First-principles data

Calculations on the (010) surface of monoclinic Si3GeC2 (No. 9) (5.0-Å-thick slab) with rSCAN yield a theoretical band gap of 0.00 eV.

With PBE+D3, we obtain for trigonal GaAlN2 (No. 156) a theoretical band gap of 2.88 eV.